compound & space group & system & method & remark & formation energy E_f [eV] \\
\hline
Cs2RhF4Cl2 & I4/mmm & neutral Cl interstitial, 36-atom cell, from the pure elements & DFT-PBEsol & doubtful & 0.7 \\
Hf4ZrSe5Te5 & P3m1 & neutral Hf vacancy (site 2 of 4), 45-atom cell, from the pure elements & DFT (LDA) & doubtful: it includes the strain energy of another functional's geometry & 4.5 \\
Sr2TiTaO6 & Fm-3m & neutral Va_O center, 30-atom host supercell, chemical potentials taken from the elemental phases & BEEF-vdW & doubtful: it includes the strain energy of another functional's geometry & 6.4 \\
ZrCrB & P4/nmm & neutral Va_Zr center, 24-atom host supercell, chemical potentials taken from the elemental phases & DFT-PBEsol & - & 4.9 \\